formula	symmetry	system	theory	remark	result	expt.
LaZnNiGe₂(1 0 0) surface	I-4m2	slab thickness = 6.2 Å	DFT-HSE06	-	WF 4.01 eV	-
HfCrRuAl	F-43m	neutral Ru vacancy, periodic cell with 32 atoms	DFT-HSE06	-	calculated widest DOS gap near the Fermi level E_F 0.635 eV; calculated HOMO-LUMO gap 0.635 eV; total spin moment per cell 26 μ_B; largest on-site spin moment 3.606 μ_B	-
Sc₄Pd₂AgIn	R-3m	neutral Pd vacancy, periodic cell with 32 atoms	DFT-r2SCAN	-	average outward displacement of the defect's nearest neighbors -0.004 Å; greatest distance moved by any host atom 0.086 Å	-
NbPtGe	P2₁/m	neutral Pt vacancy (next to 4 Ge), 36-atom host supercell, chemical potentials taken from the elemental phases	DFT-HSE06	doubtful: it includes the strain energy of another functional's geometry	formation energy E_f 1.87 eV	-
FeCo₄	-	(0001) film, ≈8-Å-thick layer, film plane {111} in the underlying cubic frame, outermost Co exchanged for Pt	DFT-PBEsol	-	WF 4.87 eV	-
Mn₂TiSe₄(0 1 0) surface	Cm	slab thickness = 7.0 Å	DFT-r2SCAN	-	net spin moment 1.43 Bohr magnetons per atom	-
PdNiIn₂Bi(11-20) surface	P3m1	slab thickness = 6.7 Å	r2SCAN+rVV10	-	calculated bandgap 0.00 eV	-
NpS₂(0 0 1) surface	P4/nmm	slab thickness = 22.4 Å	DFT-r2SCAN	-	net spin moment 1.26 Bohr magnetons per atom	-
Ta2Mo2S3Se5	P3m1	neutral Ta vacancy (next to 3 S and 3 Se), 36-atom cell, from the pure elements	rVV10	-	formation energy E_f 3.46 eV	-
Mo₆Cr₇(10-11) surface	R-3m	slab thickness = 12.3 Å	DFT-PBEsol	-	DOS near E_F (about ±0.2 eV) 1.125 states/eV per atom	-
rocksalt ZnO(1 1 0) surface	-	slab thickness = 6.0 Å	HSE03	-	VBM depth below vacuum 6.01 eV	ZnO (P63mc): ionisation energy = 7.47 eV
Mg₆SSe₅	C2/m	-	DFT-PBEsol	-	orientationally averaged effective hole mass (harmonic average) 0.367 mₑ; shear modulus (VRH average) 45.93 GPa; modulus of elasticity (Hill average) 112.2 GPa; Poisson's ratio (Voigt–Reuss–Hill average) 0.222; longitudinal sound speed in the polycrystalline material 5.657 km/s; polycrystalline transverse sound velocity 3.381 km/s	-